formula; system; theory; remark; result
Al2O3 on (0001)-oriented GaN; model's 3 N atoms bonded to three Ga and one H in the GaN in a stack; PBEsol on HSE06 geometries; "atoms' shifts narrowly missed their lab check; one small model of the interface; the glass has partly ordered"; "mean initial-state N 1s binding energy shift relative to the average in the GaN interior 0.27 eV; lower end of the range of initial-state N 1s binding energy shifts from the average line inside the GaN 0.17 eV; maximum initial-state N 1s binding energy with the mean line inside the GaN taken as zero 0.37 eV"
non-crystalline ZrO2 confined between the (001) faces of two TiN electrodes; model's 14 N atoms bonded to five Ti and one Zr in the electrode in a stack; PBEsol on r2SCAN geometries; "atoms' shifts narrowly missed their lab check; one small model of the interface; the stack has a lower, rebuilt form"; "average initial-state shift of the nitrogen 1s binding energy with respect to its mean value inside the electrode -0.09 eV; min. initial-state N 1s BE shift vs. the mean BE inside the electrode -0.20 eV; upper end of the range of initial-state N 1s XPS shifts relative to the mean line within the electrode 0.05 eV"
GaN with SiO2 films on its polar faces; model's 4 N atoms bonded to three Ga and one H in the GaN in a stack; PBEsol on HSE06 geometries; "atoms' shifts narrowly missed their lab check; one small model of the interface"; "mean initial-state N 1s binding energy shift relative to the average in the GaN interior -0.06 eV; lower end of the range of initial-state N 1s binding energy shifts from the average line inside the GaN -0.22 eV; maximum initial-state N 1s binding energy with the mean line inside the GaN taken as zero 0.05 eV"
pseudomorphic Al0.25Ga0.75N on GaN(0001); model's 4 N atoms bonded to three Ga and one Al in the GaN in a stack; PBEsol on HSE06 geometries; "atoms' shifts narrowly missed their lab check; one small model of the interface; the alloy is an ordered stand-in"; "mean initial-state N 1s binding energy shift relative to the average in the GaN interior -0.25 eV; lower end of the range of initial-state N 1s binding energy shifts from the average line inside the GaN -0.25 eV; maximum initial-state N 1s binding energy with the mean line inside the GaN taken as zero -0.25 eV"
metal-insulator-metal stack (amorphous HfO2, TaN(001) electrodes, O excess of 4.8 atoms/nm²); model's 37 N atoms bonded to six Ta in the electrode in a stack; PBEsol on r2SCAN geometries; "atoms' shifts narrowly missed their lab check; one small model of the interface; the stack has a lower, rebuilt form"; "average initial-state shift of the nitrogen 1s binding energy with respect to its mean value inside the electrode 0.03 eV; min. initial-state N 1s BE shift vs. the mean BE inside the electrode -0.23 eV; upper end of the range of initial-state N 1s XPS shifts relative to the mean line within the electrode 0.26 eV"